Computed values

Formula; Symmetry; Case; Method; Remark; Total (electronic + ionic) dielectric constant; experimental value
Ba2Cu2STe2; C2/m; -; r²SCAN; doubtful; 15.8; -
InBAl3N5; R3m; -; r²SCAN; -; 17.2; -
RaAlO6I; P312; -; GGA-PBEsol; -; 9.5; -
Li2Ba2SbAs; P-6m2; -; GGA-PBEsol; doubtful; 27.8; -
Ba3Sc4O9; R-3; -; GGA-PBEsol; -; 29.6; -
15R-ZnS; -; uniaxially strained by +1.2% along [11-20]; r²SCAN; -; 8.5; unstrained ZnS (phase not stated): static permittivity = 8.37 (298 K, at 10 kHz)
Al2GaN3; R3; -; GGA-PBEsol; -; 9.2; -
Rb2TeS2; Cmc21; +2% biaxial strain in the (001) plane; r²SCAN; -; 8.7; -
AgGa2S3I; Cm; -; GGA-PBEsol; doubtful; 9.1; -
Ba3Sr3P3I2Cl; Cm; -; GGA-PBEsol; -; 15.8; -
Cd2Zn3S4Se; R3m; -; GGA-PBEsol; doubtful; 9.7; -
SnGe2O6; P-31m; -; GGA-PBEsol; -; 13.5; -
Sr2CdO3; Immm; on the lattice of Ca2CdO3; GGA-PBEsol; -; 13.8; -
BaCaAuBi; F-43m; -; GGA-PBEsol; doubtful; 49.3; -
Bi2SiO5; Cmc21; +1.2% shear strain between [001] and [010]; r²SCAN; -; 34.2; unstrained Bi2SiO5 (orthorhombic, Cmc21): static permittivity = 30
Y2ScAlS6; R3; -; GGA-PBEsol; -; 19.1; -
ordered Cd0.25Zn0.75S; Amm2; -; GGA-PBEsol; -; 9.4; -
SrZrO2Te; P4mm; -; GGA-PBEsol; -; 17.7; -
K3Sc3TeSe5; Cm; -; GGA-PBEsol; -; 15.6; -
La2AlInO6; P21/c; -; r²SCAN; -; 23.2; -
Cu2ZnSiS4; Pc; +1.2% (100) biaxial strain; GGA-PBEsol; -; 9.8; -
Na2AgBr3; Immm; -; GGA-PBEsol; -; 9.4; -
BaMg5P4; P-3m1; -; r²SCAN; -; 18.6; -
Sr2Ca2MgCdAs2Sb2; Cm; -; GGA-PBEsol; doubtful; 17.3; -
KNa5H4F2; Cmmm; -; r²SCAN; -; 10.8; -
Ba5Sb2P2; Cc; -; GGA-PBEsol; doubtful; 24.1; -
Rb2NbSeCl5; I4mm; -; GGA-PBEsol; -; 9.9; -
chalcopyrite AgAlS2; -; uniaxial strain ∥ [001]: +2%, transverse dimensions constant; r²SCAN; -; 7.8; -
K2TiTeO6; Fm-3m; in the K2HfTeO6 lattice; r2SCAN+D3(BJ); -; 225.4; -
Cd3SnSe4; I-42m; -; GGA-PBEsol; -; 13.2; -
LiAlSn2O6; R3; -; r²SCAN; -; 11.2; -
paratellurite (TeO2); -; -; GGA-PBEsol; -; 26.2; static permittivity = 23.4 (single crystal, 298 K)